cubic TaC (#225), Pd dissolved, rich limits set by the pure elements or spontaneous vacancies, ignoring other compounds by optB86b-vdW on r2SCAN geometries (remark: the same calculation in r2SCAN missed its lab check) => equilibrium activation energy of diffusion by C vacancies, from its most stable site (Ta-rich) 3.15 eV, equilibrium activation energy of diffusion by C vacancies, from its most stable site (C-rich) 4.35 eV